r²SCAN predicts that Cs4CuBr3 (Cmmm) has a volume per atom of 49.3 A^3/atom.
HSE predicts that Sr2ZnAlIn2 (P1) has a volume per atom of 27.2 A^3/atom.